First-principles data

Ac2Pd6Si (space group P-3m1, no. 164), (0001) face by RPBE -> DFT-RPBE adsorption energy Ead of molecularly adsorbed CO2 -0.31 eV
CaMgPCl (space group P63mc, no. 186), (0001) face by DFT (r2SCAN) -> surface energy per unit area 0.48 J m⁻²
TiMoN2 (space group Imm2), interstitial H by DFT (r2SCAN) -> binding energy Eb of one inserted H atom -0.81 eV, volume occupied by a single inserted H atom 2.0 Å^3, total magnetic moment of the cell with one extra H atom relative to the pristine cell 0.00 Bohr magnetons
Zn2SnSiP4 (space group I-4, no. 82) by hybrid DFT (HSE06) -> calculated Eg (direct) 2.17 eV, calculated SOC-corrected band gap 1.92 eV
Cs2Ba2TiNb2O10 (space group Cmce, no. 64) by DFT (r2SCAN) -> shear elastic modulus 30 GPa, Young modulus 76 GPa
scheelite-type lutetium orthovanadate by r2SCAN+U -> calculated density 7.09 g/cm³, energy above the lowest-energy combination of other phases 19 meV atom⁻¹ [experimental value: LuVO4 (zircon type, I41/amd): density = 6.23 g/cm³]
Ta7Ni18Pd3 (space group P21/m), (001) surface by DFT (r2SCAN) -> meta-GGA (r2SCAN) adsorption energy for *O -0.70 eV
MgZnTe2 (space group R3m) by r2SCAN+rVV10 -> net magnetic moment μ 0.00 Bohr magnetons per atom